DFT results

rutile-type TaO2, type: anatase
functional: the relaxation of a second structure type (r2SCAN)
computed functional's gap in the anatase form: 0.00 eV